r²SCAN gives LiMgInTeO6 (R3) a magnetic moment of 0.00 μ_B/atom.

r²SCAN gives rhombohedral Zr5Ga2C3 (R-3m, No. 166) a magnetic moment of 0.00 μ_B/atom.

r2SCAN+U predicts that orthorhombic BiFe2O5 (Pbam, No. 55) has a magnetic moment of 0.00 μ_B/atom.

r²SCAN predicts that SrCaHg2O4 (R-3m) has a magnetic moment of 0.00 μ_B/atom.

r2SCAN+rVV10 gives delta-TaN (Fm-3m) a magnetic moment of 0.00 μ_B/atom.

r²SCAN predicts that SrSc3InO2 (P4/nmm) has a magnetic moment of 0.00 μ_B/atom.

r²SCAN gives AgZn6Al17O32 (P-4m2) a magnetic moment of 0.00 μ_B/atom.

r²SCAN predicts that ZrMo3N6 (P63/mcm) has a magnetic moment of 0.00 μ_B/atom.

r²SCAN predicts that orthorhombic Sc2Hf3B2C4 (Cmcm, No. 63) has a magnetic moment of 0.00 μ_B/atom.

r2SCAN+rVV10 predicts that monoclinic BaIr2Sb2 (C2/c, No. 15) has a magnetic moment of 0.00 μ_B/atom.

r²SCAN gives trigonal Y3Nb6C8 (P-31m, No. 162) a magnetic moment of 0.04 μ_B/atom.

r²SCAN gives cubic Hf3GeO8 (P-43m, No. 215) a magnetic moment of 0.00 μ_B/atom.

r²SCAN gives orthorhombic CaMgS2 (Pmma, No. 51) a magnetic moment of 0.00 μ_B/atom.

optB88-vdW gives trigonal Ga2SbSe (P-3m1, No. 164) a magnetic moment of 0.00 μ_B/atom.

r²SCAN predicts that monoclinic SrLaTiN3 (C2/c, No. 15) has a magnetic moment of 0.00 μ_B/atom.

r²SCAN gives tetragonal ScZr2As3 (P4/nmm, No. 129) a magnetic moment of 0.00 μ_B/atom.

r2SCANh gives monoclinic Na11AgBiNb3O16 (Cm, No. 8) a magnetic moment of 0.00 μ_B/atom.

r2SCAN+rVV10 gives monoclinic CdIn35Bi35O (Pm, No. 6) a magnetic moment of 0.00 μ_B/atom.

HSE06 gives orthorhombic CuMgO2 (Cmme, No. 67) a magnetic moment of 0.00 μ_B/atom.

r2SCAN+rVV10 gives rhombohedral HfF4 (R3m, No. 160) a magnetic moment of 0.00 μ_B/atom.

HSE06 gives triclinic Ra3TeO6 (P-1, No. 2) a magnetic moment of 0.00 μ_B/atom.

HSE06 gives orthorhombic Ba3SnTe4 (Cmm2, No. 35) a magnetic moment of 0.00 μ_B/atom.

r²SCAN predicts that BaSc2In2O (P4/mmm) has a magnetic moment of 0.00 μ_B/atom.

r2SCAN+rVV10 predicts that monoclinic CuMoO4 (P2_1/m, No. 11) has a magnetic moment of 0.00 μ_B/atom.

r2SCAN+D4 gives rhombohedral TiMo6S14Br12 (R-3m, No. 166) a magnetic moment of 0.00 μ_B/atom.

r²SCAN predicts that monoclinic Cs2Mg4SiF14 (C2/m, No. 12) has a magnetic moment of 0.00 μ_B/atom.

HSEsol predicts that tetragonal Ba12Zn12PdZrS28 (I4/m, No. 87) has a magnetic moment of 0.00 μ_B/atom.

r2SCAN+rVV10 predicts that tetragonal GaSn2Bi (I-42d, No. 122) has a magnetic moment of 0.00 μ_B/atom.

r2SCAN+rVV10 gives rhombohedral KBe6I13 (R-3, No. 148) a magnetic moment of 0.00 μ_B/atom.

PBEsol predicts that hexagonal Rb4Mo14N21 (P-6, No. 174) has a magnetic moment of 0.00 μ_B/atom.

r2SCANh predicts that InAs has a magnetic moment of 0.00 μ_B/atom.

r2SCAN+rVV10 gives Ti6S7 (Pmm2) a magnetic moment of 0.00 μ_B/atom.